According to r²SCAN+rVV10, rock-salt titanium monocarbide in Fm-3m, cubic (-1.5% uniaxial strain along [001]) has a ρ0λ along c of 24.32 10⁻¹⁶ Ω m², a strain energy per atom of 3.591 meV/atom and a uniaxial stress (+ tensile, − compressive) of -7.928 GPa.

According to r2SCAN, HfW2C3 in P-3m1, trigonal (on the lattice of HfNb2C3) has a ρ0λ along c of 10.07 10⁻¹⁶ Ω m².